Simulation summary

r²SCAN run on Fe₂LuSi₂ (101) (I4/mmm, no. 139), outermost layer Fe, subsurface Si finished: workfunction = 4.43 eV
r²SCAN run on L21 AlCu₂Sc (111), outermost layer Sc, subsurface Cu finished: workfunction = 2.71 eV
r²SCAN run on NiPRh (001) (P4/nmm, no. 129), outermost layer Rh, subsurface P finished: workfunction = 4.46 eV
r²SCAN run on YMg5Rh (Cmcm), (010) surface, ending in 2 Mg over Y finished: workfunction = 3.16 eV
r²SCAN run on Sc4MgPd5 (P4/mmm), (100) surface, ending in 5 Pd over Sc4Mg finished: workfunction = 4.49 eV
r²SCAN run on BMg (10-11) (R-3m, no. 166), outermost layer half a layer of Mg, subsurface Mg finished: workfunction = 3.42 eV
r²SCAN run on C₄TaTi₄ (001) (I4/m, no. 87), outermost layer C4TaTi4, subsurface C4TaTi4 finished: workfunction = 3.89 eV
r²SCAN run on AuZr₂ (001) (I4/mmm, no. 139), outermost layer half a layer of Au, subsurface Zr finished: workfunction = 4.50 eV
r²SCAN+rVV10 run on Mo₂SSe₂Te (0001) (P3m1, no. 156), outermost layer Se, subsurface Mo, Se, Se, Mo, Se and Te finished: workfunction = 4.72 eV
r²SCAN run on AgIn₄Mg₅ (100) (P4/mmm, no. 123), outermost layer In (out of AgIn₄), subsurface 3 Mg (out of 5 Mg), AgIn₃ (out of AgIn₄) and 5 Mg finished: workfunction = 3.83 eV
r²SCAN run on La2Rh3Sn5 (Ibam), (110) surface, ending in half a plane of Rh over Sn finished: workfunction = 3.97 eV
r²SCAN run on AuCaSi₂Zn (101) (I-4m2, no. 119), outermost layer half a layer of Ca, subsurface Zn finished: workfunction = 3.00 eV